First-principles data

MnCaSO2 (P4/mmm), pressurized to 6 GPa | LDA | density of states within about 0.4 eV of the Fermi level: 0.298 states/eV per atom | largest spin moment on one atom: 2.131 μB
ReVMo2S8 (Pmm2), +2% (010) biaxial strain | LDA | density of states within about 0.4 eV of the Fermi level: 0.358 states/eV per atom | energy relative to the unstrained cell: 9.329 meV/atom | mean in-plane stress, positive in tension: 4.639 GPa
Ta2HfC3 (C2/m) | LDA | density of states within about 0.4 eV of the Fermi level: 0.285 states/eV per atom
Nb7TaC4N4 (C2), (001) plane strained biaxially by +2.4%, remaining dimensions unchanged | r²SCAN+rVV10 | density of states within about 0.4 eV of the Fermi level: 0.551 states/eV per atom